Calculated properties

PBEsol predicts that tetragonal CuLa$_3$N in No. 123 (remark: doubtful) has a DOS within ~0.2 eV of E$_F$ of 0.801 states/eV per atom.
rMS-RPBEl gives trigonal B$_2$In$_2$PSb$_3$ in No. 156 a DOS within ~0.2 eV of E$_F$ of 0.173 states/eV per atom.
rVV10 predicts that orthorhombic NbPd$_2$ in No. 71 (-1% biaxial strain in the (100) plane) has a DOS within ~0.2 eV of E$_F$ of 0.658 states/eV per atom, a mean Fermi speed of 4.933 10⁵ m/s, an energy relative to the unstrained structure of 3.215 meV per atom and an average in-plane normal stress (+ tensile, − compressive) of -3.043 GPa.
HSEsol predicts that In2GaNSb2 in P3m1 has a DOS within ~0.2 eV of E$_F$ of 0.115 states/eV per atom.
MS0 gives trigonal CaLa$_2$Se$_3$ in No. 164 (on the lattice of BaLa2Se3) a DOS within ~0.2 eV of E$_F$ of 0.352 states/eV per atom.
HISS predicts that orthorhombic Ba$_2$BiCd$_6$Sb in No. 38 has a DOS within ~0.2 eV of E$_F$ of 0.186 states/eV per atom.
HSE06 gives tetragonal Ag$_2$BaP$_2$ in No. 139 a DOS within ~0.2 eV of E$_F$ of 0.087 states/eV per atom.
PBEsol predicts that hexagonal Ge$_2$Re$_3$Sn in No. 191 (remark: doubtful) has a DOS within ~0.2 eV of E$_F$ of 0.830 states/eV per atom.
r²SCAN predicts that tetragonal AgAl$_2$Cu in No. 139 has a DOS within ~0.2 eV of E$_F$ of 0.352 states/eV per atom, a mean Fermi speed of 8.994 10⁵ m/s, an orientationally averaged unscreened plasma frequency of 7.935 eV, an ω$_p$ (basal plane) of 7.964 eV, an ω$_p$ ∥ c of 7.878 eV and a directionally averaged resistivity–mean free path product of 8.492 10⁻¹⁶ Ω m².
r²SCAN gives tetragonal As$_3$Hf$_2$Si in No. 115 a DOS within ~0.2 eV of E$_F$ of 0.283 states/eV per atom, an orientationally averaged unscreened plasma frequency of 3.883 eV, an ω$_p$ (basal plane) of 4.551 eV, an ω$_p$ ∥ c of 1.953 eV, a directionally averaged resistivity–mean free path product of 22.16 10⁻¹⁶ Ω m² and an in-plane ρλ product of 16.46 10⁻¹⁶ Ω m².
HSE06 gives HgSnSe in Cmme (+2% biaxial strain in the (001) plane, other dimensions held) a DOS within ~0.2 eV of E$_F$ of 0.083 states/eV per atom.
r2SCAN+D3(BJ) predicts that HfVSnS6 in R3 has a DOS within ~0.2 eV of E$_F$ of 0.375 states/eV per atom.
rMS-RPBEl predicts that LuTi2Ga4 in I4/mmm (+3.6% uniaxial strain along [001]) has a DOS within ~0.2 eV of E$_F$ of 0.824 states/eV per atom, an energy relative to the unstrained structure of 10.96 meV per atom and an axial stress under uniaxial loading (tensile positive) of 4.731 GPa.
r²SCAN predicts that cubic Mo$_5$W$_3$ in No. 229 (on the lattice of Nb3Mo5) has a DOS within ~0.2 eV of E$_F$ of 0.511 states/eV per atom.
HSE06 gives tetragonal CoRhTaZn in No. 119 (at 10 GPa) a DOS within ~0.2 eV of E$_F$ of 0.243 states/eV per atom and a mean Fermi speed of 7.251 10⁵ m/s.
vdW-DF3-opt1 gives tetragonal CrHf$_4$ in No. 87 a DOS within ~0.2 eV of E$_F$ of 1.248 states/eV per atom.
PBEsol gives cubic Pd$_2$SnY in No. 225 (at 10 GPa) a DOS within ~0.2 eV of E$_F$ of 0.497 states/eV per atom, a mean Fermi speed of 4.985 10⁵ m/s, an orientationally averaged unscreened plasma frequency of 4.309 eV and a directionally averaged resistivity–mean free path product of 14.60 10⁻¹⁶ Ω m².
r²SCAN predicts that tetragonal BaMg$_2$PtSi in No. 107 has a DOS within ~0.2 eV of E$_F$ of 0.397 states/eV per atom, an orientationally averaged unscreened plasma frequency of 3.954 eV, an ω$_p$ (basal plane) of 2.931 eV, an ω$_p$ ∥ c of 5.452 eV, a directionally averaged resistivity–mean free path product of 21.64 10⁻¹⁶ Ω m² and an in-plane ρλ product of 31.32 10⁻¹⁶ Ω m².
r²SCAN gives orthorhombic O$_4$PtRu in No. 65 (-2.4% biaxial strain in the (001) plane) a DOS within ~0.2 eV of E$_F$ of 0.611 states/eV per atom, an energy relative to the unstrained structure of 17.28 meV per atom and an average in-plane normal stress (+ tensile, − compressive) of -11.12 GPa.
HSE06 gives rhombohedral OV in No. 166 a DOS within ~0.2 eV of E$_F$ of 0.448 states/eV per atom and a mean Fermi speed of 8.213 10⁵ m/s.
PBEsol predicts that MnP-type SV has a DOS within ~0.2 eV of E$_F$ of 0.899 states/eV per atom.
rev-vdW-DF2 gives MnP-type CoP a DOS within ~0.2 eV of E$_F$ of 0.552 states/eV per atom.
PBEsol gives LaRu2Al2 in I4/mmm (on the lattice of LaRu2Ga2) a DOS within ~0.2 eV of E$_F$ of 0.636 states/eV per atom, an orientationally averaged unscreened plasma frequency of 3.818 eV, an ω$_p$ (basal plane) of 3.301 eV, an ω$_p$ ∥ c of 4.685 eV, a directionally averaged resistivity–mean free path product of 14.54 10⁻¹⁶ Ω m² and an in-plane ρλ product of 20.32 10⁻¹⁶ Ω m².
PBEsol gives rhombohedral Cd$_2$Ir$_3$Zr$_2$ in No. 166 (+2.4% uniaxial strain along [1-100], other dimensions held) a DOS within ~0.2 eV of E$_F$ of 0.507 states/eV per atom, an energy relative to the unstrained structure of 7.954 meV per atom and an axial stress under uniaxial loading (tensile positive) of 5.547 GPa.
r²SCAN gives cubic AuRuVZn in No. 216 a DOS within ~0.2 eV of E$_F$ of 0.725 states/eV per atom, a mean Fermi speed of 2.392 10⁵ m/s, a spin polarization P close to the Fermi level of 61.47 % and a maximum local spin moment of 1.774 μB.
HISS gives tetragonal Co$_2$NiPt in No. 123 a DOS within ~0.2 eV of E$_F$ of 0.263 states/eV per atom, a spin polarization P close to the Fermi level of -46.46 %, an arithmetic mean of the Voigt and Reuss shear moduli of 64.22 GPa, a Young's modulus (Voigt–Reuss–Hill average) of 169.1 GPa, a stiffness matrix element C11 of 186.6 GPa and a stiffness matrix element C12 of 134.3 GPa.
LDA gives hexagonal CdSiSr in No. 194 a DOS within ~0.2 eV of E$_F$ of 0.242 states/eV per atom.
rMS-RPBEl gives cubic Ta$_3$W$_5$ in No. 229 a DOS within ~0.2 eV of E$_F$ of 0.478 states/eV per atom.
HSE06 predicts that tetragonal InLaO in No. 129 (remark: doubtful) has a DOS within ~0.2 eV of E$_F$ of 0.440 states/eV per atom.
LDA gives orthorhombic MnNb$_2$Ta in No. 71 a DOS within ~0.2 eV of E$_F$ of 0.626 states/eV per atom and a mean Fermi speed of 5.259 10⁵ m/s.
HSE06 gives MgHfZnGa in Pmmm a DOS within ~0.2 eV of E$_F$ of 0.264 states/eV per atom and a mean Fermi speed of 7.485 10⁵ m/s.
HISS gives tetragonal Nb$_2$Rh$_3$Ta in No. 123 a DOS within ~0.2 eV of E$_F$ of 0.636 states/eV per atom.